| Compound | Symmetry | Case | Functional | Remark | Magnetic moment per atom [Bohr magnetons per atom] |
|---|---|---|---|---|---|
| CoF6LiMgNa | R3 | - | mBEEF | doubtful: the cell isn't fully relaxed | 0.3 |
| FeP2Ru | Pmc21 | - | r2SCAN meta-GGA | - | 0.0 |
| MnPt2Zn8 | Immm | (010) surface, 3.5 Å film | HSE06 hybrid DFT | not the ground state | 0.4 |
| Gd2O5Zr | Cmcm | - | HSE06 hybrid DFT | - | 1.8 |